DFT results

Within rev-vdW-DF2, the band of the O-H stretch of weakly hydrogen-bonded OH bonded to Si (the lower in wavenumber of 2 such; one mode per cell) at the reacting site before the step O-HfCl3* + O → O-HfOCl2* + Cl (earlier: HfCl4 binds at O-H and loses Cl as HCl) on α-cristobalite SiO2(101) with 4.9 single silanols per nm² (1.6 nm² cell) is found to have an average length of the stretching bonds of 0.980 angstrom.